DFT results

r2SCAN+rVV10 predicts that P63mc Ru7B3(0001) on Fm-3m CaF2(111) has a closest atomic contact across the interface of 2.16 Å and a dipole-induced potential shift at the interface of 0.913 eV.
r2SCAN+rVV10 with HSE06 band edges predicts that I4mm BaSrTi2O6(100) [perovskite (110)] on F-43m HoNiSb(110) (remark: 4f levels left out) has a valence-band edge of BaSrTi₂O₆ above that of HoNiSb of -3.14 eV and a conduction-band edge of BaSrTi₂O₆ above that of HoNiSb of -0.252 eV.
r2SCAN+rVV10 predicts that a Pnma Mg₂SiO₄(100)/C2/m Ga₂O₃(100) stack has an ideal work of separation (W_sep) of 1.19 J/m^2, a closest atomic contact across the interface of 1.95 Å and a dipole-induced potential shift at the interface of -1.62 eV.
HSE06 + SOC gives In0.125Ga0.875As/Al0.75Ga0.25As0.875Sb0.125 on GaAs(001) a conduction-band edge of Al₀.₇₅Ga₀.₂₅As₀.₈₇₅Sb₀.₁₂₅ above that of In₀.₁₂₅Ga₀.₈₇₅As of 0.324 eV, a valence-band edge of In₀.₁₂₅Ga₀.₈₇₅As above that of Al₀.₇₅Ga₀.₂₅As₀.₈₇₅Sb₀.₁₂₅ of 0.215 eV, a calculated Eg(In₀.₁₂₅Ga₀.₈₇₅As) of 1.09 eV and a calculated Eg(Al₀.₇₅Ga₀.₂₅As₀.₈₇₅Sb₀.₁₂₅) of 1.63 eV.
r2SCAN+rVV10 with HSE06 band edges gives the AuIn₂(111)/PtTe₂ monolayer junction (remark: this method failed a lab check: a barrier's change between two contacts, against spectra) a Schottky barrier Φn of 0.673 eV and a Schottky barrier Φp of -0.0216 eV.
r2SCAN+rVV10 with HSE06 band edges predicts that P21/m Ta2Se3(10-1) on R-3m BaSiF6(10-10) (remark: this method failed a lab check: a barrier's change between two metals on one substrate) has a Schottky barrier Φn of 4.04 eV and a Schottky barrier Φp of 6.27 eV.
r2SCAN+rVV10 with HSE06 band edges predicts that monolayer MoTeS stacked on monolayer HfSe₂ (remark: this method failed a lab check: barrier for holes) has a valence-band edge of HfSe₂ above that of MoTeS of 0.341 eV.
r2SCAN+rVV10 gives a R-3m AgScO₂(0001)/P6₃/mmc WS₂(0001) stack an ideal work of separation (W_sep) of 1.01 J/m^2, a closest atomic contact across the interface of 2.32 Å and a dipole-induced potential shift at the interface of -0.367 eV.